DFT results

InPtNd [P-62m] by PBEsol → volume per atom 22.2 A^3/atom
Ni4Co3Fe2Mn [Pmm2] by r2SCAN (remark: doubtful) → volume per atom 11.3 A^3/atom
PtNa2C6N6 [P-31m] by PBEsol → volume per atom 17.1 A^3/atom
Pt3PdSe8 [R-3] by LDA → volume per atom 18.9 A^3/atom